First-principles data

[DFT-r2SCAN] ZrCoBC [P4/nmm], (100) surface, 6.7 Å film: D(E) averaged from about 0.2 eV below to about 0.2 eV above E_F = 0.468 states/eV per atom
[DFT (LDA)] zirconium tantalum tin selenide ZrTaSn₂Se₈ [P2/m], two-dimensional (2D) nanosheet, 2-layer slab (remark: doubtful: the cells may differ in a second way, such as a distortion that only some of them made, so their differences needn't come from the stated change): D(E) averaged from about 0.2 eV below to about 0.2 eV above E_F = 0.183 states/eV per atom
[DFT-r2SCAN] Nb₂CN [Cmc2₁], (110)-oriented surface, 12.4-Å-thick slab: D(E) averaged from about 0.2 eV below to about 0.2 eV above E_F = 0.451 states/eV per atom
[DFT-PBEsol] Pt-Ni-Cu compound Pt₂NiCu₃ [C2/m], (100)-oriented surface, 11.7-Å-thick slab (remark: doubtful: the average over energy may be far from the value at the Fermi level itself, and can even change the other way): D(E) averaged from about 0.2 eV below to about 0.2 eV above E_F = 0.739 states/eV per atom
[DFT-HSE06] V-Mo compound V₂Mo₅ [C2/m], (001)-oriented surface, 20.4-Å-thick slab: D(E) averaged from about 0.2 eV below to about 0.2 eV above E_F = 0.481 states/eV per atom
[r2SCAN+SOC] Ta-Ag-Al compound Ta₂AgAl₃ [P6₃/mmc], (10-10)-oriented surface, 4.5-Å-thick slab: D(E) averaged from about 0.2 eV below to about 0.2 eV above E_F = 0.853 states/eV per atom
[DFT (LDA)] barium calcium niobium oxide Ba₂CaNbO₆ [C2/m], (010)-oriented surface, 8.9-Å-thick slab: D(E) averaged from about 0.2 eV below to about 0.2 eV above E_F = 0.938 states/eV per atom
[DFT-r2SCAN] perovskite YbVO₃, (001)-oriented surface, 7.8-Å-thick slab (remark: 4f moments left out): D(E) averaged from about 0.2 eV below to about 0.2 eV above E_F = 0.180 states/eV per atom, spin polarisation in the vicinity of the Fermi level = 100 %, highest spin magnetic moment among all atomic sites = 1.284 Bohr magnetons
[N12] hafnium niobium nickel silicide HfNbNiSi₂ [C2/m], (010)-oriented surface, 5.7-Å-thick slab: D(E) averaged from about 0.2 eV below to about 0.2 eV above E_F = 0.883 states/eV per atom
[BEEF-vdW] Mg-Ga compound MgGa₅ [C2/m], (110)-oriented surface, 14.7-Å-thick slab: D(E) averaged from about 0.2 eV below to about 0.2 eV above E_F = 0.381 states/eV per atom
[r2SCAN+SOC] Mg-La-Zn compound MgLaZn [P-62m], (10-10)-oriented surface, 12.7-Å-thick slab (remark: doubtful): D(E) averaged from about 0.2 eV below to about 0.2 eV above E_F = 0.969 states/eV per atom
[HISS] titanium antimonide Ti₃Sb [I4/mcm], (101)-oriented surface, 9.3-Å-thick slab: D(E) averaged from about 0.2 eV below to about 0.2 eV above E_F = 0.521 states/eV per atom